amorphous gallium zinc oxide (Zn/(Ga+Zn) = 0.5) was studied in r2SCAN+rVV10 (remark: a learned potential made the glass), where its harmonic heat capacity at 500 K equals 0.576 J/(g K) and its harmonic heat capacity at 600 K equals 0.594 J/(g K).